First-principles data

Ba3ZrTi2O9 (space group P4mm, No. 99), +2.4% [100] uniaxial strain
functional: PBEsol
calculated direct band gap: 1.942 eV